Simulation summary

Compound & System & Theory & Remark & Si 2p XPS chemical shift from the mean binding energy inside the defect-free silicon [eV] & Initial-state contribution to the Si 2p core-level shift relative to the mean line position inside the defect-free Si [eV] & Si 2p final-state shift, referenced to the mean peak position in the interior of the pristine Si [eV] \\
\hline
(001)Si/Si$_{4}$O$_{5}$N$_{2}$ structure & Si atom (bonded to 1 H at 1.50 Å and 3 Si at 2.32 to 2.36 Å; 4.6 Å from the defect's centre; 0.9 Å into the Si from the interface) at interstitial H (charge +1; 1.3 Å into the Si from the interface) in a stack & PBEsol ΔSCF on HSE06 geometries & atoms' shifts narrowly missed their lab check; one small model of the interface; the frozen core made Si's shifts 12% too large in test molecules & 0.15 & -0.12 & 0.27 \\